Simulation summary

At the r2SCAN level, Zn₁₀Cu₂Sc (Fmmm, orthorhombic) shows a L* value of 80, an a* coordinate in CIELAB color space of 3, a CIELAB b* of -1 and a chroma (C*ab) of 3.